Calculated properties

At the r2SCAN level, tetragonal Ti4FeIr in P4/mmm shows a mean interband ε2 from 800 to 2500 nm of 32.